{"compound": "ZnAs2", "space_group": "P21/c", "system": "carriers: electrons, level: amset, length: 16, thickness: 5, oxide: 1, gates: 2, supply: 0.7, off: -8", "method": "r²SCAN", "electron mobility along the channel [cm2/V·s]": 2060, "polar optical phonon scattering rate of channel electrons [per ps]": 8.1}